DFT results

formula  symmetry  case  theory  result
Sc2Au2Zn3  -  (100) thin film, thickness ≈ 9 Å, indices referred to the ordered cell, Pt substituted for the outermost Au  PBEsol  mean nearest-neighbour distance 2.549 Å; geometric thickness (center to center of the outermost atoms) 6.567 Å; nearest-neighbor distance between a substituted site and the rest of the film 2.520 Å
WMo2Si6  Fmmm  (001) surface, 6.8 Å thick film  r2SCAN  mean nearest-neighbour distance 2.541 Å; height difference between the highest and lowest nuclei in the film 4.532 Å; minimum nearest-neighbour distance 2.521 Å
CaMn2NP  Cmcm  (100) surface, 7.1 Å thick film  r2SCAN  mean nearest-neighbour distance 2.064 Å; height difference between the highest and lowest nuclei in the film 5.565 Å; minimum nearest-neighbour distance 1.790 Å
Ga4NPAs2  I-42m  (100) surface, 13.3 Å thick film  r2SCAN  mean nearest-neighbour distance 2.142 Å; height difference between the highest and lowest nuclei in the film 11.35 Å; minimum nearest-neighbour distance 1.896 Å
L21 GdAu2In  -  (110) surface, 7.3 Å thick film  PBEsol  mean nearest-neighbour distance 2.953 Å; height difference between the highest and lowest nuclei in the film 4.904 Å; minimum nearest-neighbour distance 2.946 Å
TiMo2Ga2  P4/mbm  (100) surface, 6.7 Å thick film  r2SCAN  mean nearest-neighbour distance 2.555 Å; height difference between the highest and lowest nuclei in the film 5.454 Å; minimum nearest-neighbour distance 2.542 Å
K2CdSnS4  C2  (100) surface, 7.1 Å thick film  HSE06  mean nearest-neighbour distance 2.603 Å; height difference between the highest and lowest nuclei in the film 5.971 Å; minimum nearest-neighbour distance 2.317 Å
InAlBSb3  Cm  (010) surface, 6.2 Å thick film  r2SCAN  mean nearest-neighbour distance 2.443 Å; height difference between the highest and lowest nuclei in the film 4.907 Å; minimum nearest-neighbour distance 2.246 Å
CaPtZn3  -  (110) film, about 10 Å thick ({112} on the underlying tetragonal axes), with La for the outermost Ca  PBEsol  mean nearest-neighbour distance 2.572 Å; geometric thickness (center to center of the outermost atoms) 7.753 Å; nearest-neighbor distance between a substituted site and the rest of the film 2.983 Å
Y2IrSi2  P4/mbm  (100) surface, 9.7 Å film  r2SCAN  mean nearest-neighbour distance 2.658 Å; height difference between the highest and lowest nuclei in the film 8.660 Å; minimum nearest-neighbour distance 2.446 Å
high-pressure uranium(VI) oxide  -  (100) surface, 10.4 Å thick film  HSE06  mean nearest-neighbour distance 1.879 Å; height difference between the highest and lowest nuclei in the film 10.25 Å; minimum nearest-neighbour distance 1.749 Å
Ti2TaSi2  P4/mbm  (101) surface, 9.0 Å thick film  r2SCAN  mean nearest-neighbour distance 2.500 Å; height difference between the highest and lowest nuclei in the film 8.450 Å; minimum nearest-neighbour distance 2.356 Å